{"formula": "BiTeTl₃", "sg": "P2₁/m, no. 11", "xc": "r²SCAN", "density [g/cc]": 8.86, "energy above the convex hull of competing phases [meV per atom]": 24, "cohesive energy of the solid [eV/atom]": 2.36, "N(E_F) [per eV per atom]": 0.04}
{"formula": "Cu2SiTe2Se", "sg": "Cmc21", "xc": "r2SCAN+rVV10", "density [g/cc]": 5.69, "energy above the convex hull of competing phases [meV per atom]": 63, "cohesive energy of the solid [eV/atom]": 3.61}
{"formula": "AsNiTa", "sg": "Pnma, no. 62", "xc": "r2SCAN+rVV10", "density [g/cc]": 12.54, "energy above the convex hull of competing phases [meV per atom]": 26, "cohesive energy of the solid [eV/atom]": 5.88, "N(E_F) [per eV per atom]": 0.12}
{"formula": "Te₃ThTl₂", "sg": "C2/m, no. 12", "xc": "r2SCAN+rVV10", "density [g/cc]": 7.68, "energy above the convex hull of competing phases [meV per atom]": -30, "cohesive energy of the solid [eV/atom]": 4.02}
{"formula": "AlHfTi", "sg": "P3̄m1, no. 164", "xc": "r²SCAN", "density [g/cc]": 7.62, "energy above the convex hull of competing phases [meV per atom]": 71, "cohesive energy of the solid [eV/atom]": 5.17, "N(E_F) [per eV per atom]": 0.55}
{"formula": "AsSc₂Si", "sg": "Cmcm, no. 63", "xc": "r²SCAN", "density [g/cc]": 4.12, "energy above the convex hull of competing phases [meV per atom]": 31, "cohesive energy of the solid [eV/atom]": 5.10, "N(E_F) [per eV per atom]": 0.30}
{"formula": "cubic CsFeO₂", "xc": "r2SCAN+U", "density [g/cc]": 4.71, "energy above the convex hull of competing phases [meV per atom]": 23}
{"formula": "Ba₂O₈Ti₃", "sg": "P4bm, no. 100", "xc": "r²SCAN", "density [g/cc]": 4.21, "energy above the convex hull of competing phases [meV per atom]": 88, "cohesive energy of the solid [eV/atom]": 6.46, "measured": "Ba2O8Ti3 (phase not stated): density = 5.91 g/cm³"}